First-principles data

Q: What does mBEEF give for C$_5$Cr$_8$P$_3$ in C2, monoclinic (remark: doubtful: it includes the strain energy of another functional's geometry)?
A: The ΔH$_f$ is 0.46 eV per atom.

Task: estimate the PBEsol result for CaLaSr$_2$Te$_4$ in P2/m, monoclinic.
Answer: ΔH$_f$ -1.66 eV per atom

Task: estimate the N12 result for Ag$_2$ScZn in P4mm, tetragonal (remark: doubtful: it includes the strain energy of another functional's geometry).
Answer: ΔH$_f$ -0.14 eV per atom

Task: estimate the PET-OMAD-S (machine-learned potential) result for Pd3Te4 in Fd-3m.
Answer: ΔH$_f$ -0.29 eV per atom